Computed values

1. Ta6Al7 (R-3m): PBEsol formation energy from the elements -0.24 eV atom⁻¹